At the RPBE ΔSCF on r2SCAN+rVV10 geometries level, a surface Mo atom (bonded to O and 10 Mo, and to C of the adsorbate; 1.1 Å below the adsorbate-free surface's top heavy atom; one of 2 alike) beside reacted AlMe2(OiPr) (split into C4H10AlO (on Mo and O) and CH3 (on Mo)) on half-monolayer (2×1) phase of O in triply coordinated sites on Mo(110) (θ = 0.89 nm⁻²) (remark: its lab check passed, but had no case like this; other products may be lower) shows a Mo 3d5/2 binding energy (referenced to the Fermi level, calibrated to one measured line) of 227.95 eV and an E_B(Mo 3d5/2) − E_B(substrate Mo 3d5/2) of 0.06 eV.